First-principles data

HfPtGe$_{2}$ (100) (#31), thickness t = 5.8 Å
functional: rev-vdW-DF2
remark: doubtful: it includes the strain energy of another functional's geometry
surface energy γ: 1.53 J m⁻²

HgZnSe$_{2}$ (11-20) (#160), thickness t = 4.1 Å
functional: PBEsol
surface energy γ: 0.21 J m⁻²